DD-r2SCAN gives Tc on Hf's site in monoclinic HfO2 (net spin 2 μB at charge +1 and 3 μB at charge 0) (remark: such values missed their lab check) an Eem for electron capture at q = +1 (vertical, if radiative) of 2.82 eV and an E_opt (vertical), electron photoionization to the conduction band from charge 0 of 5.80 eV.